{"compound": "an N vacancy near the interface of Si3N4 on the polar faces of GaN", "system": "3.7 Å into the amorphous Si3N4 from interface 1, the Ga face, (0001), of GaN against Si3N4, at a site bonded to 3 Si", "method": "r2SCAN meta-GGA", "remark": "one site in one model; the defect moves or rebonds away from this site; includes a wider rearrangement of the stack; the same calculation in HSE06 missed its lab check", "transition level above valence band of GaN (+1/-1) [eV]": 1.82}
{"compound": "H interstitial near the Al2O3/GaN(0001) interface", "system": "defect 1.3 Å deep in GaN from interface 1, gallium face (0001) in contact with Al2O3, attached to 1 N when its charge is +1 and 1 Ga when it is -1", "method": "TASK", "remark": "one site in one model; a metastable level in HSE06; the H stays a proton, with its electrons on the stack's own atoms; its depth differs with its charge; the same calculation in HSE06 missed its lab check", "transition level above valence band of GaN (0/-1) [eV]": 1.58}
{"compound": "Ga dangling bond back-bonded to three N atoms near the SiO2/GaN(1-100) interface", "system": "depth in GaN = 0.7 Å, relative to interface 2", "method": "HSE06 hybrid DFT", "remark": "one site in one model; this method failed its lab check on Si and SiC", "transition level above valence band of GaN (+1/0) [eV]": 2.91, "transition level below conduction band of GaN (+1/0) [eV]": 0.30, "transition level above valence band of amorphous SiO2 (+1/0) [eV]": 4.18, "transition level below conduction band of amorphous SiO2 (+1/0) [eV]": 3.29}
{"compound": "interstitial H near the interface of pseudomorphic Al0.25Ga0.75N on GaN(0001)", "system": "2.5 Å into the Al0.25Ga0.75N from interface 1, the Ga face, (0001), of GaN against Al0.25Ga0.75N, bonded to 1 N at charge +1, bonded to 3 Ga at charge -1", "method": "HISS", "remark": "one site in one model; the same calculation in HSE06 missed its lab check", "transition level above valence band of GaN (+1/-1) [eV]": 3.24}